| compound | symmetry | lab value | theory | remark | formation energy from the elements [eV/atom] |
|---|---|---|---|---|---|
| NbYO4 | P2_1 | - | DFT (PBE) | doubtful: it includes the strain energy of another functional's geometry | -3.1 |
| SnTiSr2O6 | P4/mmm | - | DFT (PBE) | - | -2.7 |
| YAl3B2N6 | P3m1 | - | DFT (PBEsol) | doubtful: it includes the strain energy of another functional's geometry | -1.0 |
| GaAlIn3As5 | Cm | - | DFT (PBEsol) | - | -0.3 |
| B2 MoTa | - | - | MACE-MPA-0 (machine-learned potential) | - | -0.2 |
| HgMgS2 | P4/mmm | - | DFT (PBEsol) | - | -0.7 |
| InLi3 | I4/mmm | - | DFT (PBE) | - | -0.2 |
| PbSe | P63/mmc | PbSe (Fm-3m): formation enthalpy -102.9 kJ/mol, or -0.5332 eV/atom (298 K) | LAK | doubtful: it includes the strain energy of another functional's geometry | -0.6 |
| TiSi2O6 | C2 | - | DFT (PBE) | - | -2.9 |
| MoTaCN | P3m1 | - | SevenNet-0 (machine-learned potential) | - | -0.4 |
| MoWAs2I2 | P-6m2 | - | rev-vdW-DF2 | - | 0.2 |
| TaInCl8 | P2 | - | PBE+D3(BJ) | - | -1.3 |